Simulation summary

Crystal  Space group  System  Functional  Remark  Result
ReSSnTe3  P3m1  -  r2SCAN+rVV10  -  density of electronic states g(E) within roughly 0.2 eV on either side of the Fermi level 0.615 states/eV per atom
rubidium niobium fluoride RbNbF3  Pm-3m  ε_[110] = +1.2%, uniaxial  DFT-PBE  -  density of electronic states g(E) within roughly 0.2 eV on either side of the Fermi level 1.228 states/eV per atom; strain-induced change in total energy 0.066 meV/atom; uniaxial stress (tension positive) -0.066 GPa
sodium iodide Na2I3  R-3c  at 8 GPa  AM05  -  density of electronic states g(E) within roughly 0.2 eV on either side of the Fermi level 0.604 states/eV per atom
cobalt palladium nickel germanide CoPdNi2Ge4  Pm  ε_[100] = -0.75%, uniaxial  DFT-PBEsol  -  density of electronic states g(E) within roughly 0.2 eV on either side of the Fermi level 0.318 states/eV per atom; strain-induced change in total energy 0.300 meV/atom; uniaxial stress (tension positive) -0.723 GPa
Pt3PdGe2Si2  Pm  +2% biaxial strain in the (001) plane  r2SCAN+rVV10  -  density of electronic states g(E) within roughly 0.2 eV on either side of the Fermi level 0.222 states/eV per atom
Fe3Ni4Hg intermetallic  Pmmm  +1.6% (001) biaxial strain, out-of-plane dimension fixed  DFT-PBE  -  density of electronic states g(E) within roughly 0.2 eV on either side of the Fermi level 0.826 states/eV per atom; degree of spin polarisation around EF -57.03 %; largest atomic spin magnetic moment 2.842 μB; strain-induced change in total energy 6.303 meV/atom; average in-plane stress (tensile positive) 5.200 GPa
ThCo2  Fd-3m  -  DFT-PBEsol  -  density of electronic states g(E) within roughly 0.2 eV on either side of the Fermi level 1.177 states/eV per atom; Voigt–Reuss–Hill shear modulus 42.92 GPa; E_VRH 118.4 GPa; elastic stiffness coefficient c11 205.2 GPa; elastic stiffness coefficient c12 142.7 GPa; elastic stiffness coefficient c44 53.09 GPa
Pt2Pd2GeSi3  Pm  -  DFT (LDA)  -  density of electronic states g(E) within roughly 0.2 eV on either side of the Fermi level 0.252 states/eV per atom
Er2CuAl3 intermetallic  R-3m  uniaxial strain ∥ [0001]: +1.6%, transverse dimensions constant  DFT (LDA)  -  density of electronic states g(E) within roughly 0.2 eV on either side of the Fermi level 3.951 states/eV per atom; degree of spin polarisation around EF -86.17 %; largest atomic spin magnetic moment 2.395 μB; strain-induced change in total energy 1.808 meV/atom; uniaxial stress (tension positive) 2.248 GPa
In  Im-3m  -  DFT-r2SCAN  -  density of electronic states g(E) within roughly 0.2 eV on either side of the Fermi level 0.459 states/eV per atom; mean Fermi speed 15.49 10⁵ m/s; elastic stiffness coefficient c11 36.60 GPa; elastic stiffness coefficient c12 43.04 GPa; elastic stiffness coefficient c44 6.18 GPa
YPt2Ga2 intermetallic  I4/mmm  -1.5% isotropic strain within the (110) plane  optB88-vdW  -  density of electronic states g(E) within roughly 0.2 eV on either side of the Fermi level 0.541 states/eV per atom
rutile O2V  -  -0.5% isotropic strain within the (001) plane  SCAN  doubtful  density of electronic states g(E) within roughly 0.2 eV on either side of the Fermi level 0.911 states/eV per atom
Fe5Co2MnNi2 intermetallic  P4/mmm  -  DFT-PBEsol  -  density of electronic states g(E) within roughly 0.2 eV on either side of the Fermi level 1.233 states/eV per atom; degree of spin polarisation around EF -43.31 %; largest atomic spin magnetic moment 2.682 μB
manganese nickel gold silicide Mn2Ni4AuSi  R-3m  -  DFT-PBEsol  -  density of electronic states g(E) within roughly 0.2 eV on either side of the Fermi level 0.701 states/eV per atom; degree of spin polarisation around EF -27.20 %; largest atomic spin magnetic moment 3.204 μB
Al3B5C  Amm2  -  DFT-PBE  -  density of electronic states g(E) within roughly 0.2 eV on either side of the Fermi level 0.171 states/eV per atom
MoAl2  I4/mmm  -  DFT-r2SCAN  -  density of electronic states g(E) within roughly 0.2 eV on either side of the Fermi level 0.860 states/eV per atom; mean Fermi speed 3.241 10⁵ m/s
copper tin oxide CuSnO2  P4mm  -  optB88-vdW  doubtful  density of electronic states g(E) within roughly 0.2 eV on either side of the Fermi level 0.452 states/eV per atom; mean Fermi speed 3.240 10⁵ m/s
InO4Sc3Se2  Amm2  -  DFT-PBEsol  -  density of electronic states g(E) within roughly 0.2 eV on either side of the Fermi level 0.080 states/eV per atom
tantalum tin selenide TaSnSe4  -  atomically thin sheet  DFT-PBE  -  density of electronic states g(E) within roughly 0.2 eV on either side of the Fermi level 0.418 states/eV per atom
Co2Ir intermetallic  I4/mmm  same cell size and shape as Co2Cu  DFT (LDA)  -  density of electronic states g(E) within roughly 0.2 eV on either side of the Fermi level 1.348 states/eV per atom; mean Fermi speed 3.370 10⁵ m/s; degree of spin polarisation around EF -2.59 %; largest atomic spin magnetic moment 1.309 μB
Ga2NP  R3m  -1.6% uniaxial strain along [0001]  DFT-PBE  -  density of electronic states g(E) within roughly 0.2 eV on either side of the Fermi level 0.062 states/eV per atom
AgSbSe2  P4/mmm  -0.75% uniaxial strain along [110]  DFT-r2SCAN  -  density of electronic states g(E) within roughly 0.2 eV on either side of the Fermi level 0.272 states/eV per atom; mean Fermi speed 3.970 10⁵ m/s; strain-induced change in total energy 0.488 meV/atom; uniaxial stress (tension positive) -0.802 GPa
PtNiCu2Al4 intermetallic  Pmm2  shear strain of +2.25% between the [001] and [010] directions  DFT-r2SCAN  -  density of electronic states g(E) within roughly 0.2 eV on either side of the Fermi level 0.235 states/eV per atom
CuSn4 intermetallic  Ccce  +1% isotropic strain within the (001) plane  DFT-PBE  doubtful  density of electronic states g(E) within roughly 0.2 eV on either side of the Fermi level 0.434 states/eV per atom